Crystal & Space group & Method & Cell volume per atom [Å³/atom] \\
\hline
BiAlO$_3$ & No. 54 & r2SCAN+D4 & 13.2 \\
wurtzite-stannite Ag2ZnGeS4 & - & r2SCAN & 21.5 \\
ordered MgSe$_{0.5}$Te$_{0.5}$ & No. 123 & PBEsol & 23.1 \\
Nb2WMo & Fm-3m & SevenNet-0 (machine-learned potential) & 17.0 \\
Y$_4$HfC$_3$N$_2$ & No. 8 & GAM & 15.0 \\
MgCu$_2$TiS$_4$ & No. 82 & PBEsol & 19.2 \\
TaWMo$_2$Ge$_4$Si$_4$ & No. 44 & HSE06 & 14.4 \\
Ba5CaO6 & C2/m & PBEsol & 19.4 \\
BeHgS$_2$ & No. 122 & HSE06 & 19.1 \\
Rb$_2$Na$_2$Cu$_2$SbP & No. 6 & r2SCAN & 26.6 \\
PbTe$_3$ & No. 123 & SG4 & 31.9 \\
Zr$_4$Ni$_4$LiAg & No. 83 & PBEsol & 16.2 \\